Within DFT (LDA), C20H17ClN2O4 (P1) (at 4.5 GPa) (remark: doubtful) is found to have an electron effective mass of 4.58 m_e. SnAl2Te (I-42d) was studied in DFT-HSE06 (remark: doubtful), where its electron effective mass equals 0.18 m_e. ZrPtPb (F-43m) was studied in AM05, where its electron effective mass equals 0.79 m_e. Within AM05, TiBi2CaO6 (R3) (at 8 GPa) is found to have an electron effective mass of 1.21 m_e. Cs2SnBrCl3I2 (Aem2) was studied in EV93, where its electron effective mass equals 0.53 m_e. Within r2SCAN+D3(BJ), ordered Ga0.875Al0.125Te0.25Se0.75 (P3m1) (+2% uniaxial strain along [1-100], other dimensions held) (remark: doubtful) is found to have an electron effective mass of 0.44 m_e. ordered Ga2CS0.5Se0.5 (I-4) was studied in MS2, where its electron effective mass equals 0.26 m_e. C12H8AgN5O3 (C2) (at 4 GPa) was studied in HSE06+D3(BJ), where its electron effective mass equals 1.77 m_e. Within DFT-r2SCAN, ZnPbS2 (P3m1) is found to have an electron effective mass of 0.46 m_e. Within rev-vdW-DF2, ordered MoS0.5SeTe0.5 (P3m1) (+1% biaxial strain in the (0001) plane) is found to have an electron effective mass of 0.66 m_e. Within DFT (LDA), RbO4Cl (P4_2/nmc) is found to have an electron effective mass of 0.57 m_e. Within DFT-r2SCAN, TaCu3S3Te (R3m) is found to have an electron effective mass of 1.16 m_e. ordered Ba1.5Sr0.5GeO4 (Amm2) (+3% shear strain between [100] and [010]) was studied in DFT-PBEsol, where its electron effective mass equals 0.42 m_e. Within DFT-r2SCAN, 4H-SiC is found to have an electron effective mass of 0.35 m_e. In experiments on it, the electron mass is 0.36 m_e (4H, 300 K). Within DFT-HSE06, delafossite CuScO2 (R-3m) (+4.5% biaxial strain in the (0001) plane, other dimensions held) is found to have an electron effective mass of 0.77 m_e. ULi4Na2O6 (P-3m1) was studied in DFT-PBEsol (remark: doubtful), where its electron effective mass equals 3.78 m_e.